| compound | space group | theory | magnetic moment [μB/atom] |
|---|---|---|---|
| NaMn2O3 | Immm | r²SCAN | 0.00 |
| hexagonal Ni₁₀LaCa | No. 191 | r²SCAN | 0.37 |
| tetragonal CdTe | No. 139 | PBE | 0.00 |
| rhombohedral Mo₃Te₃I | No. 148 | r²SCAN | 0.00 |
| rhombohedral Bi₂TeS₂ | No. 160 | r²SCAN+D4 | 0.00 |
| tetragonal Hf₄CaO₉ | No. 82 | r²SCAN | 0.00 |
| monoclinic Mn₂CuLiN₂ | No. 6 | r²SCAN | 0.00 |
| Mn2FeZn | Cmmm | r²SCAN | 0.00 |